Simulation summary

formula, case, method, remark, r(Ru-H) [Å], r(Ru-O) [Å], shortest Ru-Ru bond distance [Å], length of the longest ruthenium–ruthenium bond [Å]
Ru(0001) with a quarter monolayer of atomic oxygen adsorbed at hcp hollows in a (2×2) arrangement, "surface Ru atom (bonded to H, O and 9 Ru; 1.1 Å below the adsorbate-free surface's top heavy atom) beside reacted GeH4 (split into GeH3 (on Ru) and H (on Ru)), adsorbed at an areal density of 0.99/nm²", r²SCAN+rVV10, other products may be lower, 2.00, 2.01, 2.56, 2.84